When the band of the antisymmetric C-H stretch of CH3 bonded to C (2 modes per cell) at the reacting site before the step O-H* + O-Si(nPr)Cl2* → (O)2Si(nPr)Cl* + HCl (earlier: Si(nPr)Cl3 binds at O-H and loses Cl as HCl) on amorphous SiO2 with 4.1 OH per nm² (1.5 nm² cell) is calculated with DFT-PBEsol (remark: not checked against measurements; one small patch, and a learned potential made the glass), the IR intensity per cell from the dynamic dipole normal to the surface is 7.6 km/mol.